Calculated properties

[r2SCAN+rVV10 on r2SCAN geometries] Si(111), with one Cl on each top Si atom, one impact of a neutral 25 eV Ar atom, incident along the normal, aimed at a point 0.1 Å from the highest Si atom, on a line that passes 0.10 Å from Cl 2.1 Å above the top and 0.10 Å from Si at the top, slab at 0 K, at the moment of the greatest force on the projectile (remark: not checked against measurements; one trajectory, not a mean): potential energy (relative to the slab at rest and the projectile far away) = 13.52 eV
[PBEsol on HSE06 geometries] wurtzite AlN in P63mc, Be on Al's site next to interstitial H, charge -1, spin 1/2, about Cs symmetry, nucleus: Al with 4 N at 1.90 to 1.92 Å and 1 H at 1.94 Å, 1.94 Å from the atom with the most spin, mean of 2 alike (remark: this charge is never the stable one): quadrupole coupling eQVzz/h of ²⁷Al = 1.28 MHz, net spin on the atom (in its Voronoi cell) = 0.010 electrons
[transition-state theory on r2SCAN+rVV10] amorphous SiO2 of low density, reaction Si-O + H2 → Si-H + H-O of one molecule with one Si-O bond, at one 1.62 Å bond picked for a low transition state, with the attacked Si bonded to 4 O, and the leaving O to 2 Si at an angle of 129° to the bond (remark: not checked against measurements; the glass is a bond-switching model; may be several orders of magnitude too high; no tunnelling or back reaction): log10 of the rate constant in s⁻¹ (once the molecule is beside the bond, 25 °C) = -27.5, log10 of the rate per bond in s⁻¹ (in equilibrium with the gas at 1 bar, 25 °C) = -29.2
[PBEsol on HSE06 geometries] theta-Al₂O₃ in C2/m, pair made of substitutional magnesium on the aluminum site and substitutional hafnium on the aluminum site, charge +1, spin 1/2, on the Al site with 6 O at a mean 1.93 Å and the Al site with 6 O at a mean 1.93 Å, about C1 symmetry, nucleus: O with 2 Al at 1.83 to 1.96 Å and 1 Mg at 2.08 Å, with the most spin (remark: HSE06, which gave the structure, may spread the hole too far): isotropic ¹⁷O hyperfine coupling a = -18.7 MHz, axial ¹⁷O hyperfine coupling b (A∥ = a + 2b) = -64.2 MHz, quadrupole coupling eQVzz/h of ¹⁷O = -5.99 MHz, net spin on the atom (in its Voronoi cell) = 0.433 electrons
[r2SCAN ΔSCF] monoclinic ZrO₂(010) sandwiched between TiN(001) electrodes with an excess of 5.5 O atoms/nm², Ti atom (bonded to 4 O at 1.75 to 2.09 Å and 2 N at 2.13 to 2.27 Å; bonded to the added O; 1.2 Å outside the electrode's outer plane) at interstitial O (2.5 Å into the monoclinic ZrO2(010) from the electrode's outer plane) in a stack (remark: atoms' shifts narrowly missed their lab check; one small model of the interface; includes a wider rearrangement of the stack; atoms move off their sites): core-level Ti 2p binding-energy shift (relative to the same atom without the defect) = 0.40 eV
[r²SCAN] Si3 Ti5 in P6₃/mcm, V_Ti–Br complex, energetically most favorable Ti site (remark: not checked against measurements; includes the vacancy's move to another kind of site): log10 of the vacancies per host atom needed to trap half of the Br (100 °C) = -6.7, log10 of the vacancies per host atom needed to trap half of the Br (400 °C) = -4.4, log10 of the vacancies per host atom needed to trap half of the Br (800 °C) = -3.4
[r²SCAN] C1 Si1 in P6₃mc, nickel on the silicon sublattice at the Si core of a basal 90° Shockley partial, 4H polytype, Burgers vector 1/3⟨1-100⟩, line along ⟨11-20⟩, glide plane (0001), core structure: glide set, with the single-period reconstruction, one defect per 12.3 Å of line (remark: this method missed its lab check in Si): binding energy to the dislocation (positive if they attract, charge -1) = 2.16 eV, binding energy to the dislocation (positive if they attract, charge +1) = 3.13 eV, binding energy to the dislocation (positive if they attract, charge 0) = 2.63 eV
[LAK on r2SCAN geometries] amorphous oxide of In and Ga in the atomic ratio 1:5, Ga atom (with a share of the trapped electrons; neighbours O at 1.86, 1.91 and 1.98 Å; nearest metal Ga at 2.38 Å; 5.47 Å from the defect) at interstitial H (charge -1; as a hydroxyl; nearest metals Ga at 2.6 Å, Ga at 2.6 Å, Ga at 2.8 Å, Ga at 2.8 Å and In at 3.0 Å) (remark: such values missed their lab check; a learned potential made the glass; the structure isn't a minimum in HSE06; metals trap two of the electrons, and in HSE06 such forms are almost never as stable as charge +1; includes a lasting rearrangement of the glass): quadrupole coupling C_Q of ⁷¹Ga = 22.4 MHz, field-gradient asymmetry η = 0.46
[r²SCAN] Ba1 O3 Zr1 in Pm-3m, cubic perovskite phase, loaded in tension along [100] under uniaxial-stress conditions (remark: past the first instability in r2SCAN): stiffness of the softest long-wavelength acoustic wave (at 5% tensile strain) = 81.7 GPa, stiffness of the softest long-wavelength acoustic wave (at 10% tensile strain) = 56.9 GPa, stiffness of the softest long-wavelength acoustic wave (at 17.5% tensile strain) = 20.3 GPa
[HSE] β-Si₃N₄ in P6₃/m, pair made of substitutional titanium on the silicon site and substitutional carbon on the silicon site, charge -3, spin 1/2, about C1 symmetry, nucleus: Si with 4 N at 1.67 to 1.76 Å, 3.32 Å from the atom with the most spin: net spin on the atom (in its Voronoi cell) = 0.005 electrons, net s spin on the atom (in its PAW sphere) = 0.002 electrons, net p spin on the atom (in its PAW sphere) = 0.003 electrons
[binary-encounter-Bethe (BEB) theory on G0W0 levels//ωB97X-D3(BJ)] gaseous ZnEt2(AsH3), name: (arsine)diethylzinc (remark: not checked against measurements): total electron-impact ionization cross section at 70 eV = 21.1 Å², total electron-impact ionization cross section at 100 eV = 20.4 Å², total electron-impact ionization cross section at 200 eV = 16.3 Å², total electron-impact ionization cross section at 500 eV = 9.79 Å², total electron-impact ionization cross section at 1000 eV = 6.05 Å²
[r²SCAN] an O vacancy near the interface of amorphous SiO2 on β-Ga2O3(-201), 6.1 Å into the β-Ga2O3 from interface 1, at a site bonded to 4 Ga, Fermi level at the VBM of β-Ga2O3, against O2 molecules (remark: one site in one model; not converged with the cell's size; not checked against measurements): formation energy (charge +2) = 0.32 eV
[HSE] ordered Hf₀.₅Zr₀.₅O₂ in P2₁, substitutional rhenium on the hafnium site, chemically ordered alloy: distance from the Re atom to its nearest neighbour, O (charge 0) = 1.99 Å, displacement of the Re atom from the lattice site (charge 0) = 0.28 Å, distance from the Re atom to its nearest neighbour, O (charge -1) = 2.01 Å, displacement of the Re atom from the lattice site (charge -1) = 0.43 Å, distance from the Re atom to its nearest neighbour, O (charge -3) = 2.04 Å, displacement of the Re atom from the lattice site (charge -3) = 0.72 Å
[PBE0-D3(BJ)/SMD//B3LYP-D4] Sn–O bond cleavage by F⁻ in the tin silicate cluster model Sn(OH)₃-OSi(OH)₃ in aqueous solution, pathway with the entering group first bound to the metal, at 1 M etchant with 3 more explicit waters (remark: this method missed its lab check; the change with temperature is unreliable; the metal has fewer neighbors than in many solids, so may react far more easily than its film; the metal may hold too few waters; ωB97M-V's barriers on metals are below measured ones; forms with a further bridge, which can be much lower, were left out): log10 of the Eyring rate per bond in s⁻¹ (80 °C, 1 mol/L of etchant) = 7.0
[rev-vdW-DF2//r2SCAN+rVV10] Br-covered GaAs(110) at a coverage of 11.8 Br atoms/nm², starting from the clean surface, reaction 1/2 Br2(g) → Br(surface), in-plane supercell area: 1.35 nm2 (remark: r2SCAN+rVV10 missed its lab check on metals; a rebuilt layer, which a real surface needn't reach): mean reaction energy (from zero up to this coverage) = -1.28 eV, mean reaction energy (from 8.9 per nm² up to this coverage) = -0.94 eV
[r2SCAN+rVV10] N-covered Rh(100) at a coverage of 0.9 N atoms/nm², starting from the clean surface, in-plane supercell area: 1.15 nm2 (remark: from a provisional projection; its electronic state is in doubt): mean ICOHP of the intact back bonds to Rh before the modification (surface Rh bonded to 1 N of the added atoms) = -1.33 eV, mean ICOHP of the intact back bonds to Rh after the modification (surface Rh bonded to 1 N of the added atoms) = -1.12 eV